Calculated properties

According to r2SCAN+rVV10, a NiSi2 (111) (Fm-3m)/BN (0001) (P63/mmc) junction has a d_min (film–substrate) of 3.49 angstrom and an interface dipole potential of 0.453 eV.

At the r2SCAN+rVV10 level, Pm-3m ScAl3(100) on Pbam PbZrO3(001) shows a d_min (film–substrate) of 2.00 angstrom and an interface dipole potential of 1.30 eV.

According to r2SCAN+rVV10, a TiAl3 (112) (I4/mmm)/AlGaN2 (100) (Pmc21) [wurtzite (11-20)] junction has a d_min (film–substrate) of 1.94 angstrom and an interface dipole potential of -0.00913 eV.

According to r2SCAN+rVV10, R-3c AlF3(10-11) on I-42d SiO2(101), fit 3 has a d_min (film–substrate) of 1.64 angstrom.

At the r2SCAN+rVV10 level, a Pd3Sn (100) (Pm-3m)/CaS (100) (Fm-3m) junction shows a d_min (film–substrate) of 2.64 angstrom and an interface dipole potential of 1.82 eV.

At the r2SCAN+rVV10 level, a ScAl3 (110) (Pm-3m)/LiO (10-10) (P63/mmc) junction shows a d_min (film–substrate) of 1.79 angstrom and an interface dipole potential of 2.43 eV.

According to r2SCAN+rVV10, a Mo2B (001) (I4/mcm)/AlP (100) (F-43m) junction has a d_min (film–substrate) of 2.31 angstrom and an interface dipole potential of -0.908 eV.

At the r2SCAN+rVV10 level, a TaN (10-10) (P-6m2)/ZnSe (110) (F-43m) junction shows a d_min (film–substrate) of 2.15 angstrom and an interface dipole potential of -0.252 eV.

According to r2SCAN+rVV10, an Al (110) (Fm-3m)/BP (110) (F-43m) junction has a d_min (film–substrate) of 2.19 angstrom and an interface dipole potential of -1.47 eV.

At the r2SCAN+rVV10 level, an Au (100) (Fm-3m)/BaTiO3 (100) (Amm2) junction shows a d_min (film–substrate) of 2.52 angstrom and an interface dipole potential of 0.849 eV.

At the r2SCAN+rVV10 level, Fm-3m ScSe(100) on I4/m Ba2CaWO6(110) shows a d_min (film–substrate) of 2.05 angstrom and an interface dipole potential of 1.09 eV.

At the r2SCAN+rVV10 level, a Ti (10-10) (P63/mmc)/Ba3In2O6 (001) (I4/mmm) junction shows a d_min (film–substrate) of 1.90 angstrom and an interface dipole potential of 0.806 eV.

According to r2SCAN+rVV10, an YGa2 (10-11) (P6/mmm)/KNbO3 (010) (Amm2) junction has a d_min (film–substrate) of 2.13 angstrom and an interface dipole potential of 0.0335 eV.

According to r2SCAN+rVV10, a Co2Si (001) (Pnma)/AgAlTe2 (110) (I-42d) junction has a d_min (film–substrate) of 2.27 angstrom and an interface dipole potential of 0.327 eV.

According to r2SCAN+rVV10, a Ta2Ni (211) (I4/mcm)/GeO2 (100) (P42/mnm) junction has a d_min (film–substrate) of 1.90 angstrom and an interface dipole potential of -1.38 eV.

According to r2SCAN+rVV10, Pnnm CaCl2(010) on Imma Zn2SnO4(001) [spinel (100)], fit 3 has a d_min (film–substrate) of 2.43 angstrom.

According to r2SCAN+rVV10, a Ta3Al2C (110) (P4132)/BeS (110) (F-43m) junction has a d_min (film–substrate) of 2.23 angstrom and an interface dipole potential of -0.507 eV.

According to r2SCAN+rVV10, a LiF (100) (Fm-3m)/SrBi2Ta2O9 (100) (Cmc21) junction has a d_min (film–substrate) of 1.97 angstrom and an interface dipole potential of -1.11 eV.

According to r2SCAN+rVV10, a MoP (0001) (P-6m2)/MgCl2 (0001) (P-3m1) junction, coincidence cell 2 has a d_min (film–substrate) of 2.73 angstrom and an interface dipole potential of 1.58 eV.

According to r2SCAN+rVV10, a V3B4 (001) (Immm)/AlN (10-10) (P63mc) junction has a d_min (film–substrate) of 2.02 angstrom and an interface dipole potential of 0.0475 eV.

According to r2SCAN+rVV10, a Ca2Ta2O7 (100) (Fd-3m)/C (100) (Fd-3m) junction has a d_min (film–substrate) of 1.24 angstrom.

At the r2SCAN+rVV10 level, P63/mmc Ti2AlN(0001) on Pna21 ZnCl2(110) shows a d_min (film–substrate) of 2.46 angstrom and an interface dipole potential of -0.274 eV.

According to r2SCAN+rVV10, a Hf (0001) (P63/mmc)/Li3P (10-10) (P63/mmc) junction, coincidence cell 2 has a d_min (film–substrate) of 2.67 angstrom and an interface dipole potential of 2.61 eV.

At the r2SCAN+rVV10 level, a NbRu (111) (P4/mmm)/KTaO3 (110) (Pm-3m) junction shows a d_min (film–substrate) of 2.00 angstrom and an interface dipole potential of 0.398 eV.